Calculated properties

When a single Mo adatom on the Cu(111) surface whose outermost layer is one-quarter In is calculated with RPBE (remark: the same calculation in r2SCAN+rVV10 missed its lab check on metal adatoms; functionals disagree on its spin; the added element's arrangement is assumed), the energy change on adsorbing an isolated atom on the surface (negative if bound) is -2.384 eV.
When a single Ni adatom on Si(100)-(2×1), with one Cl on each dimer atom is calculated with HSE06+D3(BJ)//r²SCAN+rVV10 (remark: the same calculation in r2SCAN+rVV10 missed its lab check on metal adatoms; it lies within the top layers, so is no ordinary adatom), the energy change on adsorbing an isolated atom on the surface (negative if bound) is -3.127 eV.
We ran r²SCAN+rVV10 on a single Ru adatom on θ-TaN(0001), with a full layer of NH in the places of the next N (remark: this method missed its lab check on metal adatoms; the adatom is metastable, as it's lower once it enters or rearranges the surface; it has partly or wholly broken a bond of the surface; the program warned about an electronic state; the slab's magnetism may be an artefact; an idealized termination) and found that its energy change on adsorbing an isolated atom on the surface (negative if bound) is -3.137 eV.
We ran r²SCAN+rVV10 on a single Mo adatom on Mo(110) under 3% biaxial tensile strain (remark: this method missed its lab check on metal adatoms) and found that its energy change on adsorbing an isolated atom on the surface (negative if bound) is -4.939 eV.